clean Ir(111), surface Ir atom (bonded to 9 Ir, and to O of the adsorbate; level with the adsorbate-free surface's top heavy atom) beside reacted WOCl4 (split into Cl3OW (on Ir) and Cl (on Ir)), areal coverage of 0.98 per square nanometer
functional: r2SCAN+rVV10
remark: other products may be lower
min. Ir-Ir bond distance: 2.63 angstrom
longest Ir–Ir bond: 2.86 angstrom
bond length between surface Ir and adsorbate O: 2.08 angstrom